Formula	Space group	System	Functional	Remark	Result
Nb₄N₂SnS	P-6m2, No. 187	at the lattice parameters of Nb₄B₂SnS	HSE12+SOC	-	electronic density of states near the Fermi level (within about 0.2 eV) 0.558 states/eV per atom
lanthanum manganese oxide La₂MnO₂	I4/mmm, No. 139	-	LDA	not the ground state	electronic density of states near the Fermi level (within about 0.2 eV) 1.210 states/eV per atom; degree of spin polarisation around EF -67.44 %; maximum site-projected spin moment 4.016 Bohr magnetons
iron cobalt germanide FeCo₄Ge₃	P4/mmm, No. 123	-	HSE12s	-	electronic density of states near the Fermi level (within about 0.2 eV) 0.339 states/eV per atom; degree of spin polarisation around EF -19.55 %; maximum site-projected spin moment 3.580 Bohr magnetons
Ga3AlAs3N	Pmm2	on the lattice of Ga3AlP3N	r2SCAN+rVV10	-	electronic density of states near the Fermi level (within about 0.2 eV) 0.028 states/eV per atom
Ta₄AlW₅ intermetallic	P4/mmm, No. 123	-	r2SCAN+SOC	-	electronic density of states near the Fermi level (within about 0.2 eV) 0.659 states/eV per atom
B2 RhGa	Pm-3m	-	LDA	-	electronic density of states near the Fermi level (within about 0.2 eV) 0.425 states/eV per atom; avg. Fermi velocity vF 4.684 10⁵ m/s
VTi2Se6	R-3	-	LDA	-	electronic density of states near the Fermi level (within about 0.2 eV) 0.595 states/eV per atom; degree of spin polarisation around EF 44.98 %; maximum site-projected spin moment 0.863 Bohr magnetons
yttrium bismuth oxide Y₂BiO₂	I4/mmm, No. 139	+3% strain applied along the [100] axis	mBEEF	-	electronic density of states near the Fermi level (within about 0.2 eV) 0.119 states/eV per atom; stress along the uniaxial loading direction (positive for tension) 2.599 GPa
vanadium niobium nitride V₂Nb₃N₅	P-6m2, No. 187	-	PBEsol	-	electronic density of states near the Fermi level (within about 0.2 eV) 0.166 states/eV per atom; Hill-averaged shear modulus GH 231.3 GPa; Hill-averaged Young's modulus 565.2 GPa; C11 602.0 GPa; C12 213.3 GPa; C13 148.9 GPa
Dy₂CuAu intermetallic	Fm-3m, No. 225	+3% shear deformation between [110] and [001]	optPBE-vdW	-	electronic density of states near the Fermi level (within about 0.2 eV) 4.500 states/eV per atom; avg. Fermi velocity vF 0.877 10⁵ m/s; degree of spin polarisation around EF -86.26 %; maximum site-projected spin moment 4.523 Bohr magnetons; E(ε) − E(0) 2.187 meV/atom; shearing stress 0.993 GPa
zirconium silicide Zr₂Si	I4/mcm, No. 140	biaxially strained by -0.8% in the (001) plane	LDA	-	electronic density of states near the Fermi level (within about 0.2 eV) 0.537 states/eV per atom
Sc₂PN	R-3m, No. 166	-	HSE06	-	electronic density of states near the Fermi level (within about 0.2 eV) 0.103 states/eV per atom
TaPd₂ intermetallic	Immm, No. 71	-	rVV10	-	electronic density of states near the Fermi level (within about 0.2 eV) 0.619 states/eV per atom; avg. Fermi velocity vF 4.944 10⁵ m/s
hafnium titanium carbide Hf₂Ti₂C	P-3m1, No. 164	at the lattice parameters of Hf₂Ti₂O	LAK	-	electronic density of states near the Fermi level (within about 0.2 eV) 0.632 states/eV per atom
copper oxide CuO	P4₂/mmc, No. 131	-	LDA	-	electronic density of states near the Fermi level (within about 0.2 eV) 0.547 states/eV per atom; avg. Fermi velocity vF 3.068 10⁵ m/s
La2Rh4NiPdB2	I4/mmm	-	WC	-	electronic density of states near the Fermi level (within about 0.2 eV) 0.165 states/eV per atom